Simulation summary

When AgPSe [Pnma, No. 62] is calculated with optB86b-vdW (remark: doubtful: it includes the strain energy of another functional's geometry), the formation energy is 0.00 eV/atom.

When LiYNiSi [F-43m, No. 216] is calculated with AM05, the hole mass (harmonic mean over directions) is 0.396 m_e, the elastic constant C11 is 190.5 GPa and the elastic constant C12 is 68.19 GPa.

When Ca2CdZn2Te5 [I-4m2] is calculated with PET-MAD-S 1.6 (machine-learned potential), the formation energy is -0.97 eV/atom.

When Hg4TeSe3 [Pm] is calculated with HSE12s+SOC, the calculated band gap is 0.68 eV.